Simulation summary

Formula  Space group  Case  Theory  Remark  E<sub>f</sub> [eV per atom]  experiment
CN<sub>3</sub>Zr<sub>4</sub>  C2/m, #12  -  PET-OMat-S (machine-learned potential)  -  -1.63  -
ordered In<sub>0.75</sub>Ga<sub>0.25</sub>Se<sub>0.5</sub>S<sub>0.5</sub>  P3m1, #156  -  PBE+D3(BJ)  -  -0.56  -
hexagonal GaInO<sub>3</sub>  -  -  AM05  doubtful: it includes the strain energy of another functional's geometry  -1.73  -
Ru2RhNiAl4  Pmm2  -  PET-OMat-S (machine-learned potential)  -  -0.80  -
MoN<sub>2</sub>Ta  P-6m2, #187  -  PET-OMat-S (machine-learned potential)  -  -0.77  -
S<sub>4</sub>SnTi  P3m1, #156  -  PBE+D3(BJ)  -  -0.93  -
Pd2CoNiSi4  P4mm  1 + 1 superlattice  optB88-vdW  -  -0.32  -
C<sub>3</sub>HfNbTa  P3m1, #156  -  PET-OMat-S (machine-learned potential)  -  -0.76  -
ordered TaAs<sub>0.5</sub>P<sub>0.5</sub>  Imm2, #44  -  PET-OMat-S (machine-learned potential)  -  -0.72  -
BaHf<sub>2</sub>O<sub>6</sub>Pb  P4/mmm, #123  -  r2SCAN  -  -3.29  -
Al<sub>2</sub>C<sub>2</sub>Cr<sub>2</sub>MoNb  P3m1, #156  1 + 1 superlattice  PBE  doubtful: it includes the strain energy of another functional's geometry  -0.21  -
CGaNb<sub>2</sub> MAX phase  -  -  PBE  -  -0.61  -
CN<sub>2</sub>NbTa<sub>2</sub>  Amm2, #38  -  PBEsol  -  -1.03  -
Hf3CN  R32  -  LAK  doubtful: it includes the strain energy of another functional's geometry  -1.09  -
AlNTi<sub>2</sub>  P6<sub>3</sub>/mmc, #194  -  r2SCAN  -  -1.31  -
CGeNbSn  P3m1, #156  -  PET-MAD-S 1.6 (machine-learned potential)  doubtful: it relaxed to a cell whose proportions differ from the given one's by over 8%  0.60  -
CuO<sub>2</sub>Zn  P3m1, #156  -  LDA  -  -1.12  -
KLiTe  P4/nmm, #129  -  SCAN  doubtful: it includes the strain energy of another functional's geometry  -1.23  -
AlAs<sub>4</sub>Ga<sub>2</sub>Sc  Pm, #6  1 + 1 superlattice  LDA  doubtful: it includes the strain energy of another functional's geometry  -0.39  -
Ti6AlInC2  P4/mmm  1 + 1 superlattice  LDA  doubtful: it includes the strain energy of another functional's geometry  -0.65  -
ordered Mg<sub>0.25</sub>Cd<sub>0.25</sub>Zn<sub>0.5</sub>O  Pm, #6  2 + 2 superlattice  SevenNet-l3i5 (machine-learned potential)  -  -1.61  -
NbMoSe2S2  P-6m2  2 + 2 superlattice  PBE+D3(BJ)  -  -0.94  -
vacancy-ordered double perovskite Cl<sub>6</sub>Cs<sub>2</sub>W  Fm-3m, #225  -  r2SCAN  -  -1.62  formation enthalpy -1446 kJ/mol (298 K, combustion calorimetry)
ordered Cd<sub>0.25</sub>Mg<sub>0.25</sub>Zn<sub>0.5</sub>Se<sub>0.5</sub>S<sub>0.5</sub>  P3m1, #156  4 + 4 superlattice  PBEsol  -  -0.81  -
Li<sub>2</sub>O<sub>3</sub>Se  Cc, #9  -  WC  doubtful: it includes the strain energy of another functional's geometry  -1.53  Li2O3Se (phase not stated): formation enthalpy -1031.8 kJ/mol (298 K, solution calorimetry)
ordered CsCdBr<sub>1.5</sub>Cl<sub>1.5</sub>  R-3m, #166  1 + 1 superlattice  PBEsol+D3(BJ)  doubtful: it includes the strain energy of another functional's geometry  -1.56  -
MgCdTe2  P-4m2  -  PET-MAD-S 1.6 (machine-learned potential)  -  -0.84  -
CHfNZr  P3m1, #156  -  r2SCAN  -  -1.42  -
InS  -  sheet  r2SCAN  doubtful: it includes the strain energy of another functional's geometry  -0.72  -
CoNiAsP  P-3m1  2 + 2 superlattice  SevenNet-0 (machine-learned potential)  -  -0.42  -
PdSeTe  P3m1, #156  -  PBEsol  -  -0.36  -
CdCl<sub>2</sub>  -  sheet  LDA  -  -1.22  -